Formula	Space group	Case	Functional	Remark	Formation enthalpy [eV/atom]	experiment
half-Heusler TiPtGe	F-43m	-	LDA	-	-0.90	-
rhombohedral V<sub>2</sub>MoB<sub>6</sub>	R-3m, #166	-	PBE	-	-0.59	-
rhombohedral ordered Sc<sub>0.5</sub>Ga<sub>0.5</sub>N	R3m, #160	-	PBE	doubtful: it includes the strain energy of another functional's geometry	-0.96	-
tetragonal Li<sub>6</sub>BiSb	P4/mmm, #123	1 + 1 superlattice	r2SCAN	-	-0.70	-
A15 V<sub>3</sub>Si	Pm-3n, #223	-	r2SCAN	-	-0.51	formation enthalpy = -0.401 eV/atom (A15, 298 K)
hexagonal ordered Hf<sub>0.75</sub>Zr<sub>0.25</sub>N	P-6m2, #187	-	LDA	doubtful: it includes the strain energy of another functional's geometry	-2.38	-
tetragonal AlCu	P4/nmm, #129	-	LDA	-	-0.16	AlCu (C2/m): formation enthalpy = -9.5 kcal/mol (298 K)
CsCl-type HfOs	-	-	revTPSS	-	-0.70	formation enthalpy = -93.4 kJ/mol
rhombohedral CaCAs<sub>2</sub>	R-3m, #166	-	PBE	doubtful: it includes the strain energy of another functional's geometry	0.21	-
cubic ordered ScSe<sub>0.25</sub>S<sub>0.75</sub>	Pm-3m, #221	-	optB88-vdW	doubtful: it includes the strain energy of another functional's geometry	-2.05	-
ScGaAlN3	P3m1	-	r2SCAN	-	-1.24	-
trigonal InAuPdSn	P3m1, #156	-	PBE	-	-0.35	-